Simulation summary

Q: What does r2SCAN on r2SCAN+rVV10 geometries give for a surface Ir atom (bonded to 9 Ir, and to C of the adsorbate; 0.1 Å above the adsorbate-free surface's top heavy atom; one of 3 alike) beside the adsorbed product of the step Pt(MeCp)Me3 → C9H15Pt* + H* (Pt(MeCp)Me3 dissociates at a C-H bond of the ring's methyl) on Ir(111) (clean surface) (at a coverage of 0.98/nm²) (remark: the product may have lower forms)?
A: The Bader charge of Ir (ground state) is 0.07 e and the Bader charge of Ir (with the core hole, counting its charge) is -0.11 e.